Relaxed structures from a DFT study of these cases:
- HfCl4 adsorbed on a full inhibitor layer of 3-hexyne (bound by hexyne → C6H9* + ½ H2; 3.2 per nm²) on bare cubic TaN(100), distorted
- the reaction HfCl4 → HfCl3* + Cl* at a full inhibitor layer of 3-hexyne (bound by hexyne → C6H9* + ½ H2; 3.2 per nm²) on bare cubic TaN(100), distorted
- HfCl4 adsorbed on a full inhibitor layer of 3-hexyne (bound by hexyne → C6H9* + ½ H2; 3.2 per nm²), less one molecule per cell, on bare cubic TaN(100), distorted
- the reaction HfCl4 → HfCl4* (between the inhibitors) at a full inhibitor layer of 3-hexyne (bound by hexyne → C6H9* + ½ H2; 3.2 per nm²), less one molecule per cell, on bare cubic TaN(100), distorted

They can include metastable forms and reference structures, such as a clean host or a free molecule. Learned potentials proposed many of the starting structures, and made any amorphous part.

A slab (C24Cl4H36HfN48Ta48), relaxed in r2SCAN+rVV10 with the first 32 atoms held:
161
Lattice="12.4087 0 0 0 12.4087 0 0 0 22.5" pbc="T T F"
N 0 0 6
N 3.102 0 6
N 6.204 0 6
N 9.306 0 6
Ta 1.551 1.551 6
Ta 4.653 1.551 6
Ta 7.755 1.551 6
Ta 10.858 1.551 6
N 0 3.102 6
N 3.102 3.102 6
N 6.204 3.102 6
N 9.306 3.102 6
Ta 1.551 4.653 6
Ta 4.653 4.653 6
Ta 7.755 4.653 6
Ta 10.858 4.653 6
N 0 6.204 6
N 3.102 6.204 6
N 6.204 6.204 6
N 9.306 6.204 6
Ta 1.551 7.755 6
Ta 4.653 7.755 6
Ta 7.755 7.755 6
Ta 10.858 7.755 6
N 0 9.306 6
N 3.102 9.306 6
N 6.204 9.306 6
N 9.306 9.306 6
Ta 1.551 10.858 6
Ta 4.653 10.858 6
Ta 7.755 10.858 6
Ta 10.858 10.858 6
N 1.52 1.734 8.042
N 1.554 4.449 8.05
N 10.869 4.825 8.039
N 1.601 10.683 8.049
Ta 9.154 0.026 8.145
N 4.683 1.376 8.067
N 7.773 1.731 8.052
Ta 3.294 3.067 8.137
Ta 9.51 3.106 8.14
N 7.779 4.471 8.053
N 4.665 7.553 8.095
N 1.577 7.901 8.065
N 7.764 7.93 8.075
Ta 3.296 9.287 8.103
Ta 9.517 9.276 8.119
N 7.78 10.679 8.116
N 4.641 11.046 8.128
N 10.855 11.034 8.067
Ta 0.166 0.018 8.225
Ta 2.949 0.044 8.199
N 10.865 1.391 8.203
Ta 6.048 3.125 8.166
Ta 12.22 3.083 8.152
N 4.659 4.783 8.2
Ta 0.145 6.204 8.24
Ta 2.96 6.157 8.159
Ta 6.379 6.153 8.223
Ta 9.181 6.192 8.189
N 10.876 7.587 8.193
Ta 6.05 9.319 8.232
Ta 12.265 9.268 8.167
Ta 6.341 0.007 8.272
Ta 1.545 4.71 10.142
Ta 7.671 1.478 10.179
Ta 7.765 7.702 10.166
Ta 4.759 7.817 10.179
Ta 10.963 10.796 10.164
Ta 1.551 10.943 10.151
Ta 7.682 10.871 10.186
Ta 1.496 1.549 10.348
N 3.078 3.11 10.324
N 9.282 3.07 10.312
N 3.097 9.288 10.307
N 9.328 9.321 10.326
Ta 4.739 10.749 10.327
N 12.4 3.043 10.373
N 6.163 3.134 10.418
Ta 10.931 4.614 10.388
Ta 7.688 4.706 10.38
N 3.14 6.225 10.364
N 6.145 6.203 10.443
N 9.352 6.206 10.405
Ta 1.512 7.715 10.389
N 0.021 9.268 10.401
N 3.145 12.368 10.38
N 9.267 12.366 10.376
N 12.376 0.01 10.472
Ta 4.653 1.538 10.466
N 12.373 6.219 10.469
N 6.334 9.261 10.528
N 6.157 12.356 10.532
Ta 10.781 1.437 10.834
Ta 4.564 4.67 10.895
Ta 10.827 7.756 10.881
H 7.852 1.786 12.258
C 1.62 1.518 12.532
H 2.293 11.821 12.531
C 4.743 1.385 12.641
C 11.199 4.571 12.614
C 7.738 4.844 12.6
C 1.668 7.879 12.591
H 10.779 10.484 12.557
C 10.685 2.146 12.732
H 12.295 4.624 12.711
H 7.514 8.162 12.676
H 1.921 8.94 12.738
H 7.3 0.144 12.837
C 10.698 0.83 12.812
H 2.109 2.448 12.833
C 5.251 4.974 12.771
C 11.578 7.731 12.77
Cl 4.725 10.233 12.836
H 7.926 3.807 12.901
C 3.961 4.692 12.89
H 8.638 5.392 12.896
C 10.272 7.919 12.871
H 0.616 1.543 12.955
H 10.838 5.504 13.048
H 2.556 7.343 12.951
H 0.001 11.081 13.001
C 2.404 0.351 13.13
C 7.336 1.209 13.063
H 8.141 9.758 13.094
C 3.853 0.663 13.371
C 5.983 1.8 13.426
H 6.062 2.887 13.373
C 6.53 5.365 13.399
H 6.541 6.462 13.41
C 11.395 10.914 13.37
C 10.719 3.405 13.481
C 0.455 7.545 13.473
C 7.974 8.749 13.487
H 1.966 4.74 13.665
H 9.706 3.605 13.848
H 0.484 6.486 13.762
H 8.05 1.351 13.878
C 10.76 12.198 13.866
C 2.994 4.581 14.016
C 9.267 8.106 13.951
H 1.945 0.066 14.099
H 11.441 10.136 14.132
H 9.743 11.992 14.226
H 7.227 8.823 14.278
H 11.335 3.29 14.386
H 3.025 3.538 14.359
H 9.051 7.118 14.381
H 0.48 8.103 14.421
H 5.816 1.588 14.49
H 6.578 5.066 14.455
H 11.31 0.173 14.735
H 9.702 8.688 14.772
H 3.303 6.556 14.883
Hf 4.237 11.755 15.039
C 3.311 5.507 15.188
Cl 2.634 10.072 15.517
H 4.296 5.282 15.598
Cl 6.483 11.352 15.634
H 2.578 5.383 15.988
Cl 3.659 0.93 16.66

A slab (C24Cl4H36HfN48Ta48), relaxed in r2SCAN+rVV10 with the first 32 atoms held:
161
Lattice="12.4087 0 0 0 12.4087 0 0 0 22.5" pbc="T T F"
N 0 0 6
N 3.102 0 6
N 6.204 0 6
N 9.306 0 6
Ta 1.551 1.551 6
Ta 4.653 1.551 6
Ta 7.755 1.551 6
Ta 10.858 1.551 6
N 0 3.102 6
N 3.102 3.102 6
N 6.204 3.102 6
N 9.306 3.102 6
Ta 1.551 4.653 6
Ta 4.653 4.653 6
Ta 7.755 4.653 6
Ta 10.858 4.653 6
N 0 6.204 6
N 3.102 6.204 6
N 6.204 6.204 6
N 9.306 6.204 6
Ta 1.551 7.755 6
Ta 4.653 7.755 6
Ta 7.755 7.755 6
Ta 10.858 7.755 6
N 0 9.306 6
N 3.102 9.306 6
N 6.204 9.306 6
N 9.306 9.306 6
Ta 1.551 10.858 6
Ta 4.653 10.858 6
Ta 7.755 10.858 6
Ta 10.858 10.858 6
N 1.516 1.744 8.04
N 1.557 4.462 8.049
N 10.864 4.835 8.044
Ta 9.151 0.03 8.142
N 4.685 1.387 8.074
N 7.778 1.737 8.051
Ta 3.294 3.076 8.131
Ta 9.512 3.116 8.142
Ta 12.218 3.094 8.15
N 7.783 4.481 8.058
N 4.669 7.557 8.095
N 1.57 7.912 8.051
N 7.756 7.932 8.071
Ta 3.291 9.29 8.112
Ta 9.511 9.271 8.113
N 1.603 10.693 8.056
N 7.779 10.682 8.111
N 10.853 11.035 8.075
N 4.635 11.054 8.117
Ta 0.167 0.026 8.219
Ta 2.948 0.056 8.202
N 10.863 1.399 8.199
Ta 6.052 3.135 8.162
N 4.654 4.789 8.2
Ta 0.142 6.213 8.239
Ta 2.956 6.171 8.173
Ta 6.376 6.157 8.234
Ta 9.182 6.201 8.199
N 10.876 7.592 8.196
Ta 6.044 9.323 8.224
Ta 12.262 9.27 8.152
Ta 6.34 0.013 8.269
Ta 1.533 4.722 10.145
Ta 10.947 10.822 10.141
Ta 7.673 1.482 10.178
Ta 7.767 7.695 10.173
Ta 4.755 7.807 10.18
Ta 7.678 10.884 10.18
Ta 1.536 10.955 10.157
N 3.081 3.111 10.318
N 9.282 3.078 10.317
N 3.085 9.293 10.323
N 9.336 9.327 10.321
Ta 4.72 10.749 10.315
Ta 1.505 1.56 10.353
N -0.001 3.065 10.369
N 6.155 3.132 10.414
Ta 10.926 4.642 10.398
Ta 7.686 4.71 10.388
N 3.142 6.226 10.384
N 9.349 6.213 10.419
Ta 1.531 7.73 10.379
N 0.031 9.302 10.386
N 3.14 12.371 10.39
N 9.267 12.37 10.373
N 12.376 0.018 10.484
Ta 4.655 1.525 10.478
N 6.14 6.203 10.458
N 12.356 6.253 10.461
N 6.329 9.269 10.504
N 6.153 12.356 10.528
Ta 10.792 1.46 10.812
Ta 4.553 4.663 10.907
Ta 10.839 7.813 10.885
H 7.848 1.836 12.244
C 1.635 1.524 12.531
C 11.221 4.587 12.624
C 7.748 4.818 12.612
C 1.644 7.635 12.594
H 7.572 7.85 12.601
H 2.269 11.815 12.567
C 4.746 1.35 12.652
C 10.74 2.121 12.735
H 12.314 4.693 12.722
H 7.346 0.153 12.764
C 10.666 0.801 12.76
H 2.134 2.449 12.831
C 5.252 4.917 12.784
C 11.607 8.085 12.753
Cl 4.718 10.209 12.819
H 0.629 1.564 12.948
H 7.986 3.785 12.891
C 3.963 4.629 12.908
H 8.629 5.395 12.91
H 1.644 6.573 12.872
H 2.614 8.027 12.927
C 10.294 8.004 12.88
C 7.358 1.21 13.027
H 7.959 9.548 12.955
H 10.831 5.508 13.068
C 2.396 0.352 13.153
H 0.683 9.425 13.339
C 3.854 0.632 13.389
C 5.996 1.755 13.428
H 6.051 2.845 13.411
C 6.529 5.27 13.437
C 0.517 8.337 13.371
C 7.908 8.548 13.392
H 11.391 11.342 13.409
C 10.788 3.389 13.487
H 6.527 6.361 13.533
H 9.66 11.518 13.507
C 10.602 12.058 13.691
H 8.08 1.333 13.839
H 1.992 4.516 13.765
H 9.784 3.569 13.89
C 9.253 8.103 13.936
H 1.937 0.091 14.124
C 3.044 4.47 14.071
H 7.119 8.559 14.144
H 11.434 3.278 14.369
H 9.151 7.118 14.412
H 0.526 8.079 14.438
H 5.856 1.518 14.492
H 3.194 3.451 14.455
H 6.575 4.894 14.469
H 9.578 8.787 14.729
H 3.187 6.503 14.83
Hf 4.423 11.739 15.028
C 10.727 0.011 15.168
C 3.318 5.479 15.186
H 11.677 0.514 15.36
H 9.922 0.683 15.472
Cl 6.71 11.299 15.451
H 4.339 5.377 15.556
Cl 2.856 10.083 15.638
H 10.679 11.531 15.8
H 2.638 5.321 16.025
Cl 3.985 0.911 16.696

A slab (C24H36N48Ta48), relaxed in r2SCAN+rVV10 with the first 32 atoms held:
156
Lattice="12.4087 0 0 0 12.4087 0 0 0 22.5" pbc="T T F"
N 0 0 6
N 3.102 0 6
N 6.204 0 6
N 9.306 0 6
Ta 1.551 1.551 6
Ta 4.653 1.551 6
Ta 7.755 1.551 6
Ta 10.858 1.551 6
N 0 3.102 6
N 3.102 3.102 6
N 6.204 3.102 6
N 9.306 3.102 6
Ta 1.551 4.653 6
Ta 4.653 4.653 6
Ta 7.755 4.653 6
Ta 10.858 4.653 6
N 0 6.204 6
N 3.102 6.204 6
N 6.204 6.204 6
N 9.306 6.204 6
Ta 1.551 7.755 6
Ta 4.653 7.755 6
Ta 7.755 7.755 6
Ta 10.858 7.755 6
N 0 9.306 6
N 3.102 9.306 6
N 6.204 9.306 6
N 9.306 9.306 6
Ta 1.551 10.858 6
Ta 4.653 10.858 6
Ta 7.755 10.858 6
Ta 10.858 10.858 6
N 1.517 1.735 8.048
N 7.747 1.741 8.048
N 10.855 4.826 8.038
Ta 3.28 3.073 8.128
Ta 6.011 3.135 8.123
N 1.556 4.473 8.056
N 7.768 4.456 8.051
N 4.696 7.547 8.101
N 1.534 7.897 8.056
N 7.798 7.916 8.081
Ta 3.264 9.233 8.12
Ta 9.526 9.267 8.117
N 1.614 10.675 8.076
N 7.813 10.681 8.098
N 4.615 11.007 8.131
N 10.83 11.051 8.071
Ta 0.156 0.024 8.216
Ta 2.945 0.046 8.151
Ta 9.127 0.029 8.157
N 4.669 1.403 8.175
N 10.854 1.393 8.198
Ta 9.497 3.114 8.166
Ta 12.216 3.086 8.165
N 4.644 4.791 8.199
Ta 2.977 6.181 8.164
Ta 6.387 6.155 8.202
Ta 9.159 6.177 8.186
N 10.878 7.576 8.167
Ta 6.115 9.306 8.203
Ta 12.253 9.28 8.155
Ta 6.343 12.406 8.199
Ta 0.141 6.203 8.268
Ta 10.928 10.82 10.145
Ta 1.479 10.883 10.138
Ta 7.701 1.49 10.151
Ta 1.505 4.703 10.15
Ta 7.672 7.827 10.184
Ta 4.775 7.853 10.205
Ta 4.734 10.748 10.216
Ta 7.622 10.783 10.195
N 3.093 3.048 10.299
N 6.167 3.132 10.329
N 9.277 3.067 10.349
N 3.111 12.336 10.324
Ta 1.486 1.464 10.382
N 0.013 3.022 10.395
Ta 10.954 4.604 10.395
Ta 7.708 4.732 10.352
N 3.14 6.216 10.373
N 6.162 6.22 10.398
N 9.315 6.248 10.375
Ta 1.517 7.69 10.38
N 0.013 9.27 10.412
N 3.108 9.304 10.396
N 9.307 9.337 10.354
N 9.252 12.35 10.355
N 12.33 6.24 10.472
N 6.144 12.384 10.456
N 12.339 12.387 10.465
Ta 4.668 1.511 10.809
Ta 10.784 1.459 10.828
Ta 4.573 4.672 10.837
Ta 10.799 7.804 10.87
N 6.223 9.304 10.884
C 1.505 1.323 12.618
H 7.919 1.75 12.582
C 11.214 4.577 12.632
C 7.725 4.863 12.578
C 1.601 7.572 12.606
C 3.954 1.147 12.68
C 10.734 2.121 12.748
C 5.263 5.029 12.714
C 10.697 0.8 12.78
C 5.187 1.588 12.819
C 4.02 4.593 12.845
H 12.305 4.677 12.759
C 11.55 8.04 12.751
H 7.803 3.818 12.9
H 8.654 5.342 12.899
H 1.602 6.509 12.881
C 10.229 8.023 12.854
H 0.599 0.839 12.979
H 1.43 2.367 12.955
H 2.57 7.961 12.95
H 10.817 5.507 13.051
H 2.664 11.987 13.138
H 6.561 6.591 13.162
H 7.48 0.161 13.258
C 2.711 0.668 13.301
C 6.531 5.5 13.307
C 0.464 8.267 13.379
H 0.629 9.356 13.354
H 11.442 11.337 13.42
C 7.542 1.229 13.481
C 10.744 3.393 13.49
H 8.51 9.017 13.56
H 2.044 4.427 13.652
H 9.737 11.561 13.68
C 10.701 12.084 13.749
H 9.714 3.574 13.825
C 6.189 1.79 13.89
C 9.193 8.224 13.899
C 3.088 4.321 13.973
H 8.568 7.325 13.95
H 6.282 2.864 14.091
H 8.313 1.384 14.238
H 3.199 3.262 14.236
H 2.702 0.807 14.393
H 11.337 3.298 14.411
H 6.576 5.346 14.396
H 0.459 7.997 14.444
H 5.86 1.321 14.826
H 3.242 6.251 14.943
C 10.989 0.096 15.188
C 3.349 5.195 15.197
H 10.395 9.438 15.23
H 11.966 0.581 15.251
C 9.76 8.551 15.277
H 10.243 0.811 15.539
H 4.362 5.04 15.573
H 10.373 7.725 15.643
H 10.988 11.65 15.867
H 2.647 4.965 16.001
H 8.966 8.736 16.003

A slab (C24H36N48Ta48), relaxed in r2SCAN+rVV10 with the first 32 atoms held:
156
Lattice="12.4087 0 0 0 12.4087 0 0 0 22.5" pbc="T T F"
N 0 0 6
N 3.102 0 6
N 6.204 0 6
N 9.306 0 6
Ta 1.551 1.551 6
Ta 4.653 1.551 6
Ta 7.755 1.551 6
Ta 10.858 1.551 6
N 0 3.102 6
N 3.102 3.102 6
N 6.204 3.102 6
N 9.306 3.102 6
Ta 1.551 4.653 6
Ta 4.653 4.653 6
Ta 7.755 4.653 6
Ta 10.858 4.653 6
N 0 6.204 6
N 3.102 6.204 6
N 6.204 6.204 6
N 9.306 6.204 6
Ta 1.551 7.755 6
Ta 4.653 7.755 6
Ta 7.755 7.755 6
Ta 10.858 7.755 6
N 0 9.306 6
N 3.102 9.306 6
N 6.204 9.306 6
N 9.306 9.306 6
Ta 1.551 10.858 6
Ta 4.653 10.858 6
Ta 7.755 10.858 6
Ta 10.858 10.858 6
N 1.515 1.737 8.049
N 7.773 4.47 8.046
N 10.86 4.836 8.036
N 7.758 1.751 8.053
Ta 3.276 3.083 8.126
Ta 6.018 3.142 8.123
N 1.539 4.467 8.053
N 4.68 7.551 8.093
N 1.555 7.901 8.07
N 7.787 7.931 8.079
Ta 3.278 9.253 8.113
Ta 9.523 9.274 8.119
N 1.614 10.679 8.063
N 7.796 10.685 8.095
N 4.626 11.029 8.129
N 10.83 11.053 8.062
Ta 0.152 0.023 8.218
Ta 6.343 0.017 8.207
Ta 9.13 0.031 8.158
Ta 2.943 0.052 8.162
N 4.666 1.416 8.175
N 10.85 1.396 8.199
Ta 9.503 3.122 8.159
Ta 12.21 3.089 8.159
N 4.651 4.795 8.203
Ta 2.973 6.169 8.16
Ta 6.388 6.166 8.205
Ta 9.166 6.193 8.193
N 10.88 7.588 8.172
Ta 6.099 9.315 8.206
Ta 12.259 9.283 8.164
Ta 0.141 6.206 8.269
Ta 1.526 4.722 10.148
Ta 1.495 10.902 10.13
Ta 7.694 1.512 10.152
Ta 7.69 7.824 10.172
Ta 4.764 7.87 10.192
Ta 4.72 10.79 10.207
Ta 7.633 10.835 10.185
Ta 10.935 10.824 10.153
N 3.1 3.074 10.302
N 9.273 3.081 10.339
N 6.169 3.155 10.333
N 9.298 9.355 10.344
N 3.11 12.365 10.341
Ta 1.485 1.492 10.373
N 0 3.035 10.384
Ta 10.947 4.611 10.386
Ta 7.709 4.756 10.352
N 3.138 6.241 10.362
N 6.156 6.242 10.397
N 9.332 6.275 10.388
Ta 1.502 7.708 10.383
N 3.113 9.325 10.38
N 12.403 9.273 10.416
N 9.251 12.375 10.367
N 6.14 0.004 10.474
N 12.346 6.239 10.479
N 12.347 12.407 10.457
Ta 4.67 1.538 10.823
Ta 10.772 1.453 10.844
Ta 4.581 4.701 10.837
N 6.22 9.33 10.79
Ta 10.795 7.788 10.898
C 1.522 1.459 12.61
H 7.919 1.767 12.629
C 11.18 4.571 12.621
C 7.729 4.912 12.576
C 1.647 7.865 12.607
H 11.085 10.488 12.638
C 3.949 1.204 12.696
C 10.67 2.15 12.743
H 12.274 4.606 12.74
C 5.266 5.07 12.714
C 10.729 0.835 12.826
C 5.184 1.638 12.835
C 4.005 4.689 12.84
C 11.558 7.727 12.78
H 1.874 8.934 12.753
H 1.536 2.527 12.873
H 7.811 3.867 12.897
H 8.655 5.398 12.896
C 10.268 8.008 12.901
H 0.587 1.082 13.019
H 10.821 5.511 13.042
H 2.541 7.337 12.966
H 7.518 8.805 12.983
H 0.21 11.246 13.118
H 6.562 6.633 13.172
H 2.61 12.086 13.171
C 2.691 0.767 13.318
C 6.534 5.541 13.309
H 8.575 10.178 13.283
H 7.469 0.206 13.351
C 7.531 1.28 13.541
C 10.664 3.415 13.482
C 0.432 7.501 13.477
C 11.614 10.992 13.463
H 2.02 4.77 13.615
H 0.458 6.43 13.713
C 8.202 9.242 13.713
H 9.631 3.616 13.786
C 6.175 1.858 13.915
C 10.85 12.227 13.903
C 3.033 4.514 13.952
C 9.352 8.297 14.041
H 6.272 2.936 14.09
H 2.991 3.442 14.182
H 9.843 11.935 14.228
H 8.29 1.459 14.304
H 11.698 10.242 14.251
H 2.679 0.926 14.407
H 11.233 3.317 14.421
H 6.578 5.381 14.397
H 8.94 7.339 14.387
H 0.453 8.011 14.453
H 7.617 9.486 14.602
H 11.329 0.268 14.783
H 5.828 1.416 14.857
H 9.934 8.69 14.885
H 3.438 6.373 14.994
C 3.386 5.303 15.21
H 4.357 4.993 15.599
H 2.64 5.151 15.993

A slab (C24Cl4H36HfN48Ta48), relaxed in r2SCAN+rVV10 with the first 32 atoms held:
161
Lattice="12.4087 0 0 0 12.4087 0 0 0 22.5" pbc="T T F"
N 0 0 6
N 3.102 0 6
N 6.204 0 6
N 9.306 0 6
Ta 1.551 1.551 6
Ta 4.653 1.551 6
Ta 7.755 1.551 6
Ta 10.858 1.551 6
N 0 3.102 6
N 3.102 3.102 6
N 6.204 3.102 6
N 9.306 3.102 6
Ta 1.551 4.653 6
Ta 4.653 4.653 6
Ta 7.755 4.653 6
Ta 10.858 4.653 6
N 0 6.204 6
N 3.102 6.204 6
N 6.204 6.204 6
N 9.306 6.204 6
Ta 1.551 7.755 6
Ta 4.653 7.755 6
Ta 7.755 7.755 6
Ta 10.858 7.755 6
N 0 9.306 6
N 3.102 9.306 6
N 6.204 9.306 6
N 9.306 9.306 6
Ta 1.551 10.858 6
Ta 4.653 10.858 6
Ta 7.755 10.858 6
Ta 10.858 10.858 6
N 1.557 1.716 8.049
N 10.868 4.812 8.03
Ta 9.156 0.021 8.14
N 4.681 1.383 8.148
N 7.736 1.72 8.055
Ta 3.326 3.084 8.1
Ta 6.007 3.131 8.117
N 1.578 4.476 8.053
N 7.761 4.483 8.075
N 4.643 7.622 8.059
N 1.564 7.946 8.07
N 7.786 7.946 8.072
Ta 9.535 9.271 8.096
N 1.601 10.658 8.067
N 7.811 10.653 8.101
N 4.615 10.984 8.06
N 10.846 11.051 8.06
Ta 0.186 0.005 8.203
N 10.876 1.393 8.175
Ta 9.505 3.107 8.152
Ta 12.244 3.08 8.182
N 4.66 4.821 8.161
Ta 0.153 6.23 8.177
Ta 2.972 6.238 8.213
Ta 6.36 6.199 8.19
Ta 9.173 6.192 8.193
N 10.886 7.588 8.19
Ta 6.047 9.311 8.228
Ta 12.27 9.293 8.151
Ta 2.944 12.389 8.208
Ta 6.334 12.359 8.17
Ta 3.242 9.286 8.451
Ta 7.75 1.496 10.121
Ta 1.561 4.667 10.121
Ta 7.769 7.695 10.148
Ta 10.928 10.814 10.128
Ta 1.447 10.921 10.249
Ta 7.691 10.871 10.156
N 9.308 3.035 10.348
N 3.122 3.082 10.299
N 6.194 3.116 10.298
Ta 1.513 7.627 10.323
Ta 4.806 7.758 10.318
N 12.392 9.228 10.344
N 9.311 9.332 10.303
Ta 4.71 10.855 10.31
N 3.142 0.014 10.389
N 6.207 0.019 10.411
N 12.335 0.056 10.412
Ta 1.535 1.552 10.386
N 0.017 3.045 10.391
Ta 10.949 4.58 10.389
Ta 7.738 4.706 10.359
N 6.186 6.134 10.399
N 3.162 6.173 10.419
N 9.36 6.207 10.417
N 12.345 6.191 10.372
N 9.266 12.34 10.379
N 6.333 9.298 10.523
N 3.06 9.289 10.617
Ta 10.77 1.434 10.849
Ta 4.736 1.539 10.804
Ta 10.796 7.791 10.835
Ta 4.572 4.635 10.867
H 1.352 6.381 12.34
C 1.564 1.7 12.612
C 7.85 4.581 12.573
C 11.242 4.569 12.622
C 4.057 1.488 12.711
H 8.162 3.534 12.699
C 5.336 4.678 12.74
H 12.319 4.783 12.718
Hf 2.963 9.173 12.744
C 10.454 0.816 12.793
C 5.378 1.496 12.768
C 10.774 2.1 12.77
H 1.429 2.781 12.774
C 1.491 7.378 12.776
Cl 4.948 7.702 12.832
C 11.443 7.815 12.775
C 10.141 8.063 12.774
Cl 1.113 10.835 12.762
Cl 4.799 10.891 12.82
C 4.019 4.609 12.876
H 8.698 5.167 12.941
H 0.671 1.239 13.04
H 10.755 5.457 13.034
H 8.488 9.247 13.337
H 9.111 11.697 13.335
C 2.787 1.234 13.406
C 6.62 4.849 13.45
H 2.747 0.147 13.526
C 10.922 3.361 13.52
H 2.328 7.123 13.463
H 6.963 0.377 13.553
C 0.23 7.655 13.626
H 7.19 2.096 13.698
H 8.302 7.549 13.652
C 9.033 8.368 13.712
H 10.773 11.358 13.719
C 10.025 12.163 13.735
C 6.431 1.31 13.796
H 2.088 4.895 13.786
H 6.64 5.889 13.803
C 3.099 4.566 14.048
H 9.99 3.539 14.07
H 11.691 3.226 14.293
H 2.989 3.512 14.315
H 0.064 6.816 14.317
H 0.362 8.531 14.267
H 2.786 1.617 14.437
H 6.635 4.246 14.369
H 3.72 6.395 15.079
C 9.799 0.241 15.163
H 9.066 1.05 15.179
C 5.891 1.252 15.222
C 9.468 8.58 15.159
Cl 2.92 9.278 15.168
H 10.187 9.398 15.229
H 5.181 0.43 15.33
C 3.608 5.328 15.273
H 5.368 2.179 15.468
H 10.729 0.627 15.586
H 4.582 4.946 15.584
H 9.949 7.682 15.551
H 8.616 8.817 15.799
H 9.436 11.848 15.809
H 6.692 1.109 15.95
H 2.917 5.215 16.11
